[hybrid DFT (HSE06)] Nb₂Mn₃Si [No. 166]: calculated bandgap energy = 0.00 eV
[DFT (r2SCAN)] ZnGa₂SiAs₄ [No. 121], ε_biax = -1% in the (100) plane: calculated bandgap energy = 1.29 eV
[DFT (LDA)] Mg3ZnSi2O8 [Cm], +2% uniaxial strain along [001]: calculated bandgap energy = 3.58 eV
[DFT (r2SCAN)] zirconium monosilicide (ZrSi) [No. 216]: calculated bandgap energy = 0.18 eV; vs experiment: ZrSi (B27, Pnma): band gap = 0 eV (metallic, no gap)